DFT results

r²SCAN predicts that a Rh vacancy (V(Rh)) in orthorhombic Rh2Si (Pnma) (remark: not checked against measurements) has a migration volume along a of 2.5 Å3, an effective attempt frequency ν* from the Vineyard formula, a direction of 18 THz and a magnitude of the unstable-mode frequency at the saddle point along the a direction of 3.4 THz.
harmonic transition-state theory on RPBE//rev-vdW-DF2 gives the reaction SiHI* → SiI* + H* on Cu(111) a log10(kf/s⁻¹) at 200 °C of 11.0, a log10(kf/s⁻¹) at 300 °C of 11.3, a log10(kf/s⁻¹) at 400 °C of 11.5 and a log10(k_rev/s⁻¹) at 300 °C, per site at unit coverages of 10.6.